At the r2SCAN on HSE06 geometries level, Fe on the Ga site complexed with Mg on the Ga site in wurtzite GaN (charge 0, spin 2, about Cs symmetry, nucleus: Ga with 4 N at 1.91 to 1.98 Å, 3.21 Å from the atom with the most spin, mean of 2 alike) (remark: the sign means little, as η is near 1) shows a ⁶⁹Ga quadrupole coupling constant of 12.0 MHz.